When ordered AlP0.6As0.4 (Imm2) is calculated with PET-OMat-S (machine-learned potential), the formation energy is -0.6 eV/atom.
When a (100) film of Ti2WSi6 (about 8 Å thick ({001} on the underlying tetragonal axes)) is calculated with r2SCAN, the calculated band gap is 0.0 eV.
We ran PBEsol on the (010) surface of MgLa2TiO6 (P21/c) (8.4 Å film) and found that its ionization energy is 5.9 eV.
When a (100) slab of TiVSi2 (Immm) (slab thickness = 3.4 Å) is calculated with PBE, the calculated band gap is 0.0 eV.